DFT results

compound  case  theory  remark  result
bare tungsten(110)  reaction Hf(NMe2)4 → Hf(NMe2)3* + NMe2* (Hf(NMe2)4 = tetrakis(dimethylamido)hafnium) at a full inhibitor layer of bis(dimethylamino)dimethylsilane (bound by SiMe2(NMe2)2 → SiC4H12N* + C2H6N*; 1.3 per nm²), supercell area of 1.48 nm²  r²SCAN+rVV10  an unconfirmed saddle; the inhibitors move aside, over an unknown barrier  Bader atomic charge of the W atom taking part in the reaction, at the transition state 0.17 e; Bader atomic charge of the Hf atom taking part in the reaction, at the transition state 2.37 e; Bader atomic charge of the N atom taking part in the reaction, at the transition state -1.20 e
WO3(001) (monoclinic phase, bare surface)  etch step CH3F(g) → CH3 (on 1 O) + F (on 1 W) (CH3F breaking its C-F bond), cell area 1.08 nm²  r²SCAN+rVV10  -  qTS(W) of the reacting atom (Bader) 3.21 e; qTS(O) of the reacting atom (Bader) -1.09 e; qTS(C) of the reacting atom (Bader) 0.22 e; qTS(F) of the reacting atom (Bader) -0.67 e